Within r2SCAN+rVV10, CO on a Ge(100)-(2×1) slab whose dimers each hold one SH and one H, with all SH on the same side of the row (molecular adsorption, coverage 0.78 nm⁻²) is found to have a shortest non-bonded adsorbate C to surface Ge distance of 3.51 angstrom and a largest Δd(C-O) on adsorption of 0.001 angstrom.